With rev-vdW-DF2, we obtain for the reaction Ir(MeCp)(chd)* + O* → Ir(chd)* + cyclo[C(CH3)(O)CHCHCHCH]* on Ir(111) precovered with 7.4 O per nm² (1.61 nm² cell, chd: 1,3-cyclohexadiene) (remark: this method missed its lab check on clean surfaces' barriers; an adsorbed state may be short-lived; the path may rise further; only an estimate, as no saddle converged) an activation energy E_a (reference: reactants adsorbed separately) of 2.06 eV.
Calculations on the reaction of adsorbed RhH(CO)₄ with adsorbed O to give adsorbed RhH(CO)₃ and adsorbed CO₂ on Rh(111) pre-covered with 10.2 O atoms per nm² (1.57 nm² surface supercell) with RPBE//rev-vdW-DF2 (remark: it may split as it lands; the barrier may be too high, as the path starts above the reactants' lowest state) yield an activation energy E_a (reference: reactants adsorbed separately) of 1.40 eV.